First-principles data

| Formula | Symmetry | System | Method | Remark | Result | lab value |
|---|---|---|---|---|---|---|
| orthorhombic Ir₂S₃ (iridium(III) sulfide) | Pbcn | Vac_Ir defect | HSE06 | - | ε(2-/3-) − E_v 0.66 eV; E_c − ε(2-/3-) 1.12 eV | - |
| Ti3GeO8 | C222 | - | r²SCAN | - | root-mean-square displacement of Ti along one axis at 0 K 0.038 Å; root-mean-square displacement of Ge along one axis at 0 K 0.034 Å; root-mean-square displacement of O along one axis at 0 K 0.055 Å | - |
| monoclinic SiSb | C2/m | - | r2SCAN+rVV10 and r2SCAN | - | conduction-band polaron mass 0.28 m0 | - |
| hexagonal Sc₂Ru₃Ir | P6₃/mmc | Mössbauer hyperfine parameters of 193Ir | r²SCAN | - | Ir quadrupole splitting -2.47 mm/s; V_zz(Ir) -16.0 ×10²¹ V/m²; electric field gradient asymmetry η at the iridium nucleus 0.00 | - |
| Cu2AuSn4 | R-3m | - | r²SCAN | - | V_zz(Au) -11.2 ×10²¹ V/m²; electric field gradient asymmetry η at the gold nucleus 0.00 | - |
| monoclinic Ba₅B₄O₁₀F₂ | C2/c | 300 K | r²SCAN | - | lattice heat conductivity 0.79 W/(m K); lattice thermal conductivity κ_pure of isotopically pure material 0.80 W/(m K); thermal diffusivity due to phonons 0.40 mm²/s; mode-heat-capacity-weighted average anharmonic linewidth as a percentage of frequency 5.4 | - |
| cubic YSc₃O₆ | Ia-3 | Oᵢ defect, in the growth limit that most favours this defect | r2SCAN with HSE06 band edges | - | formation energy with the Fermi level at midgap 0.65 eV | - |
| cubic PuO₃ (plutonium trioxide) | Pm-3m | - | HSE06 | - | calculated E_gap 0.44 eV | - |
| Mg2FePt9 | P4/mmm | - | r²SCAN | - | V_zz(Fe) -0.12 ×10²¹ V/m² | - |
| tetragonal K₂PaPuO₆ | P4/mmm | - | r²SCAN | - | cohesion energy 5.91 eV/atom; crystallographic density D_x 6.73 g/cm³ | - |
| monoclinic Na₃CrPu₂Te₆ | C2/m | - | HSE06 | - | calculated E_gap 0.87 eV | - |
| tetragonal BaSm₂PtO₅ | P4/mbm | K_Ba defect, in the growth limit that most favours this defect | r2SCAN with HSE06 band edges | further charges may be stable | formation energy with the Fermi level at midgap -0.72 eV | - |
| θ-copper dialuminide | - | Sc as a dilute alloying solute | r²SCAN | it replaces Al | E_bind of the solute with its most strongly bound neighboring vacancy 1.13 eV | - |
| orthorhombic ScOsB₂ | Pnma | - | r²SCAN | - | Os NQCC (absolute value) 357 MHz; position of the highest-frequency peak in the osmium NQR spectrum 186 MHz; electric field gradient asymmetry η at the boron nucleus 0.71 | - |
| SnS₂/BiOI vdW heterojunction | - | - | HSE06 with a spin-orbit shift | - | calculated bandgap of BiOI 1.938 eV; calculated bandgap of SnS₂ 2.457 eV | - |
| monoclinic LaAsO₃ | P2₁/m | - | GW (G₀W₀@r2SCAN) | - | calculated smallest valence-to-conduction band separation at the same k-point 4.67 eV; calculated E_g (with SOC) 4.67 eV; calculated smallest direct gap including spin–orbit coupling (SOC) 4.67 eV | - |
| monoclinic Ni₄Rh₂Pt₃ | C2/m | - | r²SCAN | - | electric field gradient asymmetry η at the rhodium nucleus 0.61 | - |
| hexagonal Hf₆FeSi₂ | P-62m | - | r2SCAN+SOC | - | MCA energy 1.1 meV per magnetic atom | - |
| CdI2-type hafnium disulfide | - | N_S defect, in the growth limit that most favours this defect | r2SCAN+rVV10 with HSE06 band edges | - | formation energy at the VBM for charge state 0 2.05 eV; formation energy at the VBM for charge state -1 2.08 eV | - |
| stannite copper zinc germanium selenide | - | - | GW (G₀W₀@HSE06) | - | calculated E_gap 1.12 eV | Cu2ZnGeSe4 (tetragonal): band gap 1.63 eV |
| tetragonal Zr₂FePt₉ | P4/mmm | - | r2SCAN+SOC | - | local orbital moment on Fe for spin quantisation along the a axis 0.049 μB; m_orb(Fe) for M ∥ c 0.055 μB | - |
| Li2V2SeS3 | P3m1 | - | r²SCAN | - | in-plane (ab) electron effective mass 1.9 m0 | - |
| Rh2SbO6 | P42/mnm | - | HSE06 | - | calculated E_gap 0.70 eV | - |
| monoclinic Tl₃La₂HoTe₆ | C2/m | - | HSE06 | 4f levels left out | calculated E_g (with SOC) 1.09 eV; calculated smallest direct gap including spin–orbit coupling (SOC) 1.67 eV | - |